[DFT-r2SCAN] Al1 Ir1 Th1 in No. 189: compression modulus = 138 GPa
[DFT-PBE] Ba2 Br1 Cu1 O2 in No. 166: calculated density = 4.68 g/cm3, ΔE vs. competing phases = -64 meV per atom, cohesive energy Ec = 4.56 eV per atom
[DFT-r2SCAN] AgScB4S8 in C2: calculated band gap = 1.5 eV
[r2SCAN+U] Fe9 Nb1 O16 in No. 156: calculated band gap = 1.6 eV
[r2SCAN+rVV10] Br6 Na2 Te1 in No. 162: atomic volume = 30 Å3/atom
[DFT-r2SCAN] cubic perovskite KMgBr₃: atomic volume = 30 Å3/atom
[DFT-r2SCAN] EuNiAl4 in Pmma: magnetic moment per atom = 1.2 μB/atom
[r2SCAN+U] Cs5CoCl4F4 in P4/mmm: magnetic moment per atom = 0.0 μB/atom
[DFT-r2SCAN] YRh3Tl2 in P-3m1: magnetic moment per atom = 0.0 μB/atom
[r2SCAN+rVV10] CsAu2I3 in Cmcm: E_f = -0.5 eV per atom
[DFT-PBE] Cd1 Mn1 O3 in No. 148: E_f = -1.4 eV per atom
[DFT-HSE06] Ag2 K4 Te1 in No. 166: calculated smallest direct gap = 1.69 eV, calculated density = 2.68 g/cm3, ΔE vs. competing phases = 144 meV per atom